Simulation summary

According to DFT (PBEsol), tetragonal InGaAlTe4 (space group #82) has a formation energy from the elements of -0.26 eV/atom.
According to vdW-DF2, trigonal BaCa2Br6 (space group #162) (remark: doubtful: it includes the strain energy of another functional's geometry) has a formation energy from the elements of -2.47 eV/atom.
At the r2SCAN meta-GGA level, tetragonal W2Pt6CuAg3 (space group #107) shows a formation energy from the elements of -0.13 eV/atom.
According to SevenNet-0 (machine-learned potential), rhombohedral Cs2K2ZnBiSb (space group #160) has a formation energy from the elements of -0.38 eV/atom.
At the r²SCAN+D3(BJ) level, monoclinic Zn2In4Se5S3 (space group #6) (remark: doubtful: it includes the strain energy of another functional's geometry) shows a formation energy from the elements of -0.72 eV/atom.
According to r2SCAN meta-GGA, orthorhombic Hf5C4N (space group #71) has a formation energy from the elements of -1.35 eV/atom.
According to DFT-LDA, In4PAs3 (space group R-3m) (remark: doubtful: it includes the strain energy of another functional's geometry) has a formation energy from the elements of -0.08 eV/atom.
According to HSE06 hybrid DFT, Mg8N4HF3 (space group R-3m) has a formation energy from the elements of -1.49 eV/atom.